Simulation summary

formula & space group & case & theory & result \\
\hline
Ca$_3$PI$_3$ & #25 & - & DFT-PBEsol & ΔH$_f$ -1.49 eV per atom \\
δ′-NbN & P63/mmc & +1.6% uniaxial strain along [0001] & LDA (VWN) & electronic DOS in a window of about ±0.2 eV centered on the Fermi energy 0.211 states/eV per atom; avg. Fermi velocity v$_F$ 4.098 10⁵ m/s \\